First-principles data

TaW7 (R-3m), neutral B interstitial, 32-atom cell / TM / electronic density of states near the Fermi level (within about 0.4 eV) 0.413 states/eV per atom
Al$_2$Sc$_6$CO (Fm-3m, cubic) / HSE06 / electronic density of states near the Fermi level (within about 0.4 eV) 0.396 states/eV per atom
ZnPdLa$_4$ (P4/mcc, tetragonal) / WC / electronic density of states near the Fermi level (within about 0.4 eV) 1.309 states/eV per atom
Ca2PtSi (R3m) / mBEEF / electronic density of states near the Fermi level (within about 0.4 eV) 0.620 states/eV per atom
Sn$_4$NbS$_8$Se$_2$ (P-3m1, trigonal) / r²SCAN+D3(BJ) / electronic density of states near the Fermi level (within about 0.4 eV) 0.171 states/eV per atom
GaV$_2$ (Fmmm, orthorhombic) / MS1 / electronic density of states near the Fermi level (within about 0.4 eV) 0.871 states/eV per atom
RhTaP (Pnma, orthorhombic) / PBEsol / electronic density of states near the Fermi level (within about 0.4 eV) 0.589 states/eV per atom
delafossite CoPdO$_2$, palladium-site ruthenium ($\mathrm{Ru_{Pd}}$), 1 in 7 / PBEsol / electronic density of states near the Fermi level (within about 0.4 eV) 0.483 states/eV per atom / spin polarization P close to the Fermi level -9.23 % / net μ$_{spin}$ per cell 0.865 μB
Sc4ZnN3 (P63/mmc), C substituting for N (site 2 of 2), 5.56% C / HSE06 / electronic density of states near the Fermi level (within about 0.4 eV) 0.288 states/eV per atom
InPd$_2$Hf (P4/mmm, tetragonal), indium-site lead ($\mathrm{Pb_{In}}$), under +1.6% of biaxial strain in the (001) plane (on the ordered crystal's own axes), 1 in 8 / PBEsol / electronic density of states near the Fermi level (within about 0.4 eV) 0.514 states/eV per atom
FeCo5Ga6 (C2/m) / HISS / electronic density of states near the Fermi level (within about 0.4 eV) 0.136 states/eV per atom
MnScGe (P31m, trigonal) / HSE06 / electronic density of states near the Fermi level (within about 0.4 eV) 0.357 states/eV per atom / spin polarization P close to the Fermi level -57.75 % / maximum site-projected spin moment 4.116 μB
V2Cl3Br3 (P-62m) / LDA / electronic density of states near the Fermi level (within about 0.4 eV) 0.669 states/eV per atom / spin polarization P close to the Fermi level 74.13 % / maximum site-projected spin moment 1.752 μB
ordered Ca$_4$As$_{2.5}$P$_{0.5}$ (I-4, tetragonal), arsenic-site germanium ($\mathrm{Ge_{As}}$) (site 1 of 2), 1 in 10 / r2SCAN / electronic density of states near the Fermi level (within about 0.4 eV) 0.446 states/eV per atom
Ni$_5$Nb (F-43m, cubic) / r2SCAN / electronic density of states near the Fermi level (within about 0.4 eV) 0.887 states/eV per atom
Bi$_3$Pd$_2$Ba (R-3m, rhombohedral), neutral interstitial bismuth ($\mathrm{Bi_{i}}$), 24-atom cell / HSE06 / electronic density of states near the Fermi level (within about 0.4 eV) 0.265 states/eV per atom